Bi2InO4F (C2/m) (+0.8% biaxial strain in the (001) plane) was studied in PBEsol, where its theoretical lowest direct bandgap equals 2.224 eV.

MnCaCs2F6 (P4/mmm, #123) was studied in PBE+U, where its E_f equals -3.38 eV per atom.

Within r2SCAN, TaCoNiGa (P-42m) is found to have a DOS within ~0.4 eV of EF of 0.476 states/eV per atom, an electron spin polarization in an energy window around EF of -31.58 % and a highest spin magnetic moment among all atomic sites of 1.250 μB.

Within MN12-SX, AlGa3NP3 (Amm2, #38) is found to have a theoretical lowest direct bandgap of 0.373 eV.